Simulation summary

crystal  space group  case  functional  remark  result
amorphous mixed oxide of indium, gallium and zinc in the atomic proportions 3:1:1  -  Ga atom (bonded to 5 O at 1.83 to 2.27 Å), quenched structure 1, no defects  LAK on r2SCAN geometries  such values missed their lab check; a learned potential made the glass  ⁷¹Ga quadrupolar coupling constant C_Q 24.8 MHz
amorphous Ga2O3 (a-Ga2O3)  -  O atom (neighbours Ga at 1.90 Å (which has 4 O), Ga at 1.91 Å (5 O), Ga at 1.95 Å (4 O); 2.4 Å from the defect) at interstitial H (charge 0; as H on metal; nearest metals Ga at 1.8 Å, Ga at 1.9 Å, Ga at 2.4 Å, Ga at 2.9 Å and Ga at 3.0 Å)  LAK on r2SCAN geometries  a learned potential made the glass; the structure isn't a minimum in HSE06; this form is never the stable one in HSE06  s-orbital spin population in the atom's PAW sphere 0.006 electrons; spin-up minus spin-down p occupancy of the atom's PAW sphere 0.062 electrons
InGaZnO4 quenched into the amorphous state at 3 K ps⁻¹  -  In atom (bonded to 6 O at 2.09 to 2.32 Å), quenched structure 5, no defects  DFT-r2SCAN  such values missed their lab check, which had only other elements; a learned potential made the glass  ¹¹⁵In quadrupolar coupling constant C_Q 145 MHz; EFG asymmetry parameter η 0.68
β-Si3N4  -  C-on-Si substitution (C_Si), 1×10²⁰ cm⁻³ defects in the -2 charge state, C displaced from the lattice site on relaxation, without phonon–carrier scattering  HSE06 (partly with r2SCAN force constants) + T-matrix and Boltzmann transport  the same calculation in r2SCAN missed its lab check on dopants that give free carriers; this method makes the pure crystal's conductivity far too high  mean rate of pure mass-difference scattering of phonons by defects at 2 THz 0.040 ns⁻¹; mean rate of pure mass-difference scattering of phonons by defects at 3 THz 0.26 ns⁻¹; mean rate of pure mass-difference scattering of phonons by defects at 4 THz 0.63 ns⁻¹; mean rate of pure mass-difference scattering of phonons by defects at 6 THz 3.4 ns⁻¹; mean rate of pure mass-difference scattering of phonons by defects at 8 THz 11 ns⁻¹; mean rate of pure mass-difference scattering of phonons by defects at 12 THz 20 ns⁻¹
gas-phase dissociation InMe2(CH2tBu)⁺ → InMe2⁺ + CH2tBu  -  -  ωB97M-V//ωB97X-D3(BJ)  not checked against measurements  dissociation energy at 0 K 0.90 eV
monoclinic ZrO2  #14  complex formed by a Cl-on-O substitution and a Zr monovacancy (Cl_O–V_Zr), global-minimum configuration found for each charge state  DFT-HSE06  not checked against measurements  relaxation volume in charge state -1 with the Fermi level at the valence band maximum 1.8 Å^3; Ω_rel for q = -1 with EF at the conduction-band minimum 2.4 Å^3; formation energy shift per percent of tensile biaxial (001) strain, q = -1, at EF = EV -123 meV/%; strain coefficient of the formation energy for uniaxial stress along [100], tension positive, charge state q = -1, EF = VBM -15 meV/%
splitting of the PO adsorbate into oxygen and phosphorus adatoms on the silicon-terminated (011) face of PtSi (unit-cell edges b < a < c)  -  -  rev-vdW-DF2  this method missed its lab check  Ea from the adsorbed reactant 1.01 eV
the gas-phase dissociative ionization e⁻ + C2H5 → C2H4⁺ + H + 2 e⁻  -  parent molecule: ethyl radical  ωB97M-V//ωB97X-D3(BJ)  not checked against measurements  thermodynamic energy threshold E_thr at 0 K 11.77 eV
reaction of the OH⁻ ion with SiH(GeH3)2-H (a cluster model of SiGe) in water that breaks the Si-H bond  -  associative pathway, 3 additional explicit waters, etchant concentration 1 mol/L  r2SCAN-D4/SMD//B3LYP-D4  this method missed its lab check; the change with temperature is unreliable  log10 k (Eyring, per bond, k in s⁻¹, 80 °C, 1 M etchant) 1.3
attack of OH⁻, accompanied by N(CH3)4⁺, that cleaves the Si–Ge bond of SiH2(GeH3)-GeH3 (a molecular model of SiGe) in water  -  with 3 extra water molecules treated explicitly, 1 mol L⁻¹ preassembled etchant, via an associative pathway  LC-ωPBE-D3(BJ)/SMD//B3LYP-D4  this method missed its lab check; no saddle was found, so a constrained structure stands in for it  free energy of the second transition state (Si–Ge bond breaking) relative to the isolated reactants at 25 °C 45.2 kJ/mol
m-HfO2  -  complex formed by an Al-on-Hf substitution and an O monovacancy (Al_Hf–V_O), charge 0, spin 1/2, on the O site with 3 Hf at a mean 2.08 Å, about C1 symmetry, nucleus: O with 1 Al at 1.91 Å and 2 Hf at 2.03 to 2.05 Å, 3.69 Å from the atom with the most spin  r2SCAN on HSE06 geometries  -  quadrupolar coupling constant χ of oxygen-17 0.62 MHz; integrated spin magnetization in the atom's Voronoi volume 0.040 electrons
the gas-phase dissociative electron attachment e⁻ + Si(SiCl3)Cl2 → Si(SiCl3)Cl + Cl⁻  -  -  CCSD(T)//ωB97X-D3(BJ)  not checked against measurements  thermodynamic energy threshold E_thr at 0 K -0.14 eV
4H-SiC  -  diffusion of C-site B via C vacancies, path: the lowest for long-range travel within one plane, charge -1  DFT-HSE06  a rival form or path lies close; not checked against measurements  lowest eigenvalue of the saddle-point elastic dipole tensor relative to the orientation-averaged ground state (positive for lattice expansion) -12.5 eV; middle eigenvalue of ΔP = P_saddle − ⟨P_ground state⟩, with ⟨ ⟩ the average over orientations (positive for lattice expansion) -11.4 eV; largest eigenvalue of ΔPij = Pij(saddle) − ⟨Pij(ground state)⟩ averaged over orientations (positive for lattice expansion) 30.3 eV
wurtzite ZnO  P63mc  In on Zn's site, charge +1, no free-carrier scattering, 1e20 defects/cm³, averaged over directions  HSE06 (partly with r2SCAN force constants) + T-matrix and Boltzmann transport  the same calculation in r2SCAN missed its lab check on dopants that give free carriers; the defect's scattering is probably a little low  lattice thermal conductivity suppression (1 − κL/κL,0) at 300 K 22 %; excess thermal resistivity at 300 K 5.3 m K/kW
bare Ir(111)  -  surface Ir atom (bonded to 9 Ir, and to C of the adsorbate; 0.1 Å above the adsorbate-free surface's top heavy atom; one of 4 alike) beside intact adsorbed hexafluorobutadiene, coverage 0.98 per nm²  r2SCAN on r2SCAN+rVV10 geometries  -  ground-state QTAIM charge of Ir 0.06 e; Bader charge on Ir in the core-hole state, including the charge of the hole -0.11 e
non-crystalline Si2N2O  -  reaction Si-N + HBr → Si-Br + H-N of one molecule with one Si-N bond, at one 1.87 Å bond picked for a low product, with the attacked Si bonded to 1 O and 3 N, and the leaving N to 3 Si at angles of 89° and 153° to the bond, at the transition state  r2SCAN+rVV10  a learned potential made the glass  ν_imag (rest of the glass frozen) 961 cm-1; Si–N distance for the scissile bond (attacked to departing atom) 2.07 angstrom; Si–Br distance (attacked atom to the molecule's Br) 2.68 angstrom; distance d(Br–H) between the molecule's Br and the H being transferred 1.67 angstrom; distance between the leaving-group nitrogen and the transferring hydrogen 1.59 angstrom